[r²SCAN] Pr₈CoGa₃ (space group P6₃mc, hexagonal): average partial charge on praseodymium by Bader partitioning = 0.94 e, average partial charge on cobalt by Bader partitioning = -1.98 e, average partial charge on gallium by Bader partitioning = -1.86 e
[r²SCAN] V5Rh6Ge (space group Immm): average partial charge on vanadium by Bader partitioning = 1.07 e, average partial charge on rhodium by Bader partitioning = -0.94 e, average partial charge on germanium by Bader partitioning = 0.29 e